Computed values

Crystal; Space group; Case; Functional; Remark; Result
trigonal BaGeHIn; P3m1, trigonal; -; r²SCAN; -; lowest optical phonon at the zone centre (negative if imaginary) 88.22 cm⁻¹
rhombohedral AuCa₂Co₃; R-3m, rhombohedral; under biaxial strain of +2% in the (10-10) plane, other dimensions fixed; r2SCAN+rVV10; -; net moment 0.68 μB/atom
monoclinic AlGa₃P₂Sb₂; C2, monoclinic; -; LDA; doubtful: it includes the strain energy of another functional's geometry; energy of formation -0.26 eV/atom
orthorhombic CHf₂N₃Nb₂; Pmmm, orthorhombic; at the lattice parameters of Hf₂Zr₂CN₃; r²SCAN; -; density of states within about 0.2 eV of the Fermi level 0.379 states/eV per atom
tetragonal Al₂MoNi; P4/mmm, tetragonal; -; r2SCAN+SOC; -; density of states within about 0.2 eV of the Fermi level 0.393 states/eV per atom
orthorhombic AgMgSr₂; Amm2, orthorhombic; -; TPSS; -; "density of states within about 0.2 eV of the Fermi level 0.757 states/eV per atom; mean Fermi velocity 4.309 10⁵ m/s"
orthorhombic ordered Zn₂Ga₀.₅Al₀.₅; Pmmm, orthorhombic; -; HSE; -; density of states within about 0.2 eV of the Fermi level 0.241 states/eV per atom
hexagonal In₃Ti₄; P6/mmm, hexagonal; -; HSE12s+SOC; without LO-TO splitting; top optical phonon 284 cm-1
monoclinic BaCu₂SeSiTe₃; Cm, monoclinic; -; SevenNet-l3i5 (machine-learned potential); -; volume 29.0 Å³/atom
KNa2H2F; Amm2; -; r2SCAN+D4; -; mean electron mass 0.74 m_e
orthorhombic Cu₂NiSc₃; Cmmm, orthorhombic; biaxially strained by -1.5% in the (001) plane; PET-OMat-S (machine-learned potential); -; lowest optical phonon at the zone centre (negative if imaginary) 49.56 cm⁻¹
Y2AgO2; Fmmm; -; HSE; -; calculated band gap 0.00 eV
tetragonal GaGeKS₄; I-4, tetragonal; -; MACE-MPA-0 (machine-learned potential); without LO-TO splitting; top optical phonon 354 cm-1
trigonal In₇Sb₂; P-31m, trigonal; -; HSE12s; without LO-TO splitting; top optical phonon 98 cm-1
cubic O₁₂PbSr₄Zr₃; Im-3m, cubic; -; GGA-PBEsol; -; bulk modulus 155 GPa
MgHfCu4; F-43m; -; PET-MAD-S 1.6 (machine-learned potential); -; energy of formation -0.15 eV/atom
trigonal ordered In₀.₂₅Al₀.₇₅Sb; P3m1, trigonal; -; HSE; -; lowest optical phonon at the zone centre (negative if imaginary) 35.69 cm⁻¹
monoclinic As₂Bi₄Se₃Te; Cm, monoclinic; -; GGA-PBEsol; -; lowest optical phonon at the zone centre (negative if imaginary) 33.08 cm⁻¹
Ba2Pt3; R-3m; -; r²SCAN; -; volume 28.4 Å³/atom
Zn4S3Se; P-4m2; at 16 GPa; HSE; -; calculated smallest direct gap 3.591 eV
rhombohedral AsIn₅N₂P₂; R3m, rhombohedral; -; rev-vdW-DF2; -; calculated band gap 0.00 eV
BeCu2BrCl3; Cm; -2.4% biaxial strain in the (010) plane; GGA-PBEsol; without LO-TO splitting; top optical phonon 554 cm-1
tetragonal Cu₄OS₃; I-42m, tetragonal; pressurized to 7.5 GPa; HSE; -; calculated band gap 0.00 eV
rhombohedral Al₃As₂In₂Sb₃; R3m, rhombohedral; -; GGA-PBEsol; doubtful: the gap is so narrow that the bands may be inverted; mean electron mass 0.03 m_e
orthorhombic ordered Ge₀.₈Sn₀.₂Te; Immm, orthorhombic; -; HSE; doubtful: the gap is so narrow that the bands may be inverted; mean electron mass 0.05 m_e
Sr2SiO4; P21/m; -; HSE; -; mean electron mass 0.45 m_e
monoclinic scheelite BiO₄V; -; -; HSE; -; calculated smallest direct gap 3.490 eV
monoclinic O₈PbSi₂Sn; P2/m, monoclinic; -; N12; -; calculated band gap 1.07 eV
tetragonal ordered Hf₀.₅Zr₀.₅C; P4/mmm, tetragonal; -; r2SCAN+rVV10; doubtful: it includes the strain energy of another functional's geometry; energy of mixing from ZrC and HfC in the Fm-3m structure 5.975 meV/atom
HfTi3Sn8; P422; -; r²SCAN; -; "density of states within about 0.4 eV of the Fermi level 0.525 states/eV per atom; highest zone-centre vibration of the computed cell 270.3 cm⁻¹"
rhombohedral Cd₅SSe₅Zn; R3, rhombohedral; biaxially strained by +0.5% in the (0001) plane; HSE12s; without LO-TO splitting; top optical phonon 269 cm-1
rhombohedral Al₄BiGa₃P₆; R3m, rhombohedral; -; PET-MAD-S 1.6 (machine-learned potential); -; lowest optical phonon at the zone centre (negative if imaginary) 31.70 cm⁻¹